Simulation summary

Q: What does hybrid DFT (HSE06) give for a (001)-oriented CrTi2CN2 surface (Immm, no. 71) (13.3 Å thick)?
A: The magnetization M is 0.46 μ_B/atom.